How well do first-principles methods describe SrBi2O4 (C2/m)?

Density: calculated: GGA-PBEsol 7.44 g/cm³; r2SCANh 7.12 g/cm³; HSE06+D3 7.86 g/cm³; PBE+D3(BJ) 7.492 g/cm³; r2SCAN+rVV10 7.61 g/cm³; HSE 6.69 g/cm³; r2SCAN+D3(BJ) 7.532 g/cm³; r²SCAN 7.11 g/cm³; r2SCAN+U 7.11 g/cm³ | experiment: 7.392 g/cm³ (from XRD lattice parameters)